compound  system  method  remark  seg. energy w.r.t. film centre (negative = favourable) [eV per N]
a free-standing (001) film of 6 cation layers cut from polar orthorhombic (Pca21) Hf0.5Zr0.5O2  polar axis c, Hf and Zr in alternate planes, 1×2 cell, with 2 × (OH⁻ added on the positive face and H⁺ added on the negative face), doped with 1 N for O and 1 F for O per 53 Å² cell, dopants in the outermost cation layer at the polarization's negative face  r²SCAN+rVV10  this method missed its lab check  -1.677
free-standing (-111) slab of monoclinic (P21/c) HfO<sub>2</sub> with 6 cation layers  with 2 H2O taken up on each face, doped with 2 N for O and 1 O vacancy per 44 Å² cell, dopants in the outermost cation layer  r²SCAN on r²SCAN+rVV10 geometries  the same calculation in r2SCAN+rVV10 missed its lab check  -2.135
isolated (0001)-oriented La<sub>2</sub>O<sub>3</sub> film with 6 cation layers, taken from the hexagonal P-3m1 structure  indexed on a 3.9 × 3.9 × 6.1 Å cell, 2×2 cell, bare, doped with 2 N for O and 1 O vacancy per 53 Å² cell, dopants in the second cation layer  one-shot HSE06 on r²SCAN+rVV10 orbitals and geometries  the same calculation in r2SCAN+rVV10 missed its lab check  0.030
polar o-phase (Pca21) ZrO<sub>2</sub> (100) film with 6 layers of metal ions and vacuum on both sides  polar axis c, 1×2 cell, bare, doped with 1 N for O and 1 F for O per 51 Å² cell, dopants in the second cation layer  LDA on r²SCAN+rVV10 geometries  the same calculation in r2SCAN+rVV10 missed its lab check; the doped film is only metastable; the doped film is only metastable with the dopants in the middle  -0.124